Simulation summary

* LaCuGa2Al4 [P4/mmm], on the lattice of LaAuGa2Al4: HSE06 computed band-gap energy 0.0 eV
* Nb3Co2Cu [P-3m1]: OFR2 average DOS within approximately ±0.2 eV of the Fermi level 0.839 states/eV per atom